DFT results

HSE06 ΔSCF on r²SCAN geometries run on InGaZnO4 (amorphous), O atom (of those within 4 Å) whose 1s level changes most at an O vacancy holding one H (charge +1) (remark: not checked against measurements; a learned potential made the glass; without the cell's charged background, about 0.2 eV higher per unit of positive charge; some sites aren't minima in HSE06; some sites include a lasting rearrangement of the glass) finished: mean core-level binding-energy shift ΔE_B of O 1s (3 sites bonded to 1 In and 3 Zn, zero at the O average of the defect-free film) = 0.11 eV